Computed values

tetragonal calcium molybdate (112)/triclinic calcium pyrovanadate (101) heterostructure by r2SCAN+rVV10 with HSE06 band edges => valence offset (film less substrate) -0.142 eV, conduction offset (film less substrate) 0.168 eV